Compound; Symmetry; System; Method; Electron work function [eV]
monoclinic Ba₂CaSn₂N₂(011); P2₁/m; -; DFT-r2SCAN; 2.89
MoZn3; Pm-3m; (100) surface; DFT-r2SCAN; 4.49
U2Co3Si; P63/mmc; (10-12) surface; DFT-r2SCAN; 2.91
orthorhombic Ti₃GaC(011); Cmcm; -; DFT-r2SCAN; 3.80
tetragonal Mn₅Sn₇(110); I4mm; -; DFT-r2SCAN; 4.48
orthorhombic Pt₂Ge₃(210); Pnma; -; DFT-r2SCAN; 4.70
tetragonal MgTiIn₂(101); P4/mmm; -; DFT-PBEsol; 3.84
rhombohedral TiV₂C₂(011̄5); R3̄m; -; DFT-r2SCAN; 4.43
orthorhombic Ca₂LaIr(010); Cmcm; -; r²SCAN+rVV10; 2.92
orthorhombic Mg₆Au(221); Cmcm; -; DFT-r2SCAN; 3.70
tetragonal TaW₈(211); I4/mmm; -; r²SCAN+rVV10; 4.52
trigonal Ge₂Te₃(011̄1); P3̄m1; -; r²SCAN+rVV10; 5.27
Ca3Bi2O; Cmcm; (110) surface; r²SCAN+rVV10; 3.95
cubic ScRu₂Al(210); Fm3̄m; -; DFT-r2SCAN; 4.06
tetragonal Mg₄ZnIn₃(110); P4/mmm; -; r²SCAN+rVV10; 3.99
orthorhombic NdCrB₄(211); Pbam; -; DFT-r2SCAN; 3.67
Pd3Pb2Sb; P63/mmc; (11-20) surface; r²SCAN+rVV10; 4.51
Ag3ZnIn; P-1; (11-1) surface; DFT-r2SCAN; 4.32
trigonal MgAl₂Si₂(0001); P3̄m1; -; DFT-r2SCAN; 2.95
tetragonal ScCu₆Si₂(111); P4/mmm; -; DFT-r2SCAN; 4.42
monoclinic Sr₂Y₃Te₆(101̄); C2/m; -; r²SCAN+rVV10; 3.10
LiCuZrTe3; Pnma; (100) surface; DFT-r2SCAN; 3.82
Zr₂CS MAX phase(0001); -; -; DFT-r2SCAN; 5.11
rhombohedral La₂Rh(0001); R3̄m; -; DFT-r2SCAN; 2.55